Computed values

Crystal & Space group & Functional & K$_{0}$ [GPa] \\
\hline
NiMn$_{3}$ & I4/mmm, #139 & DFT (r2SCAN) & 111 \\
GeTcO$_{4}$ & Cmmm, #65 & DFT (r2SCAN) & 248 \\
Zr2MoN3 & P-62m & DFT (r2SCAN) & 252 \\
GdMo16O44 & P1 & r²SCAN+U & 36 \\